DFT results

- subsurface oxygen occupying an interstitial position in Rh(100), 10.4 O/nm² adlayer (6 per cell), weakest-bound atom placed in its most stable position at most 2.15 Å beneath the surface, all others adsorbed: rev-vdW-DF2 (remark: this method missed its lab check on pure metals; the layer reconstructs the surface, and other reconstructions may be lower) ΔE relative to on-surface O 0.80 eV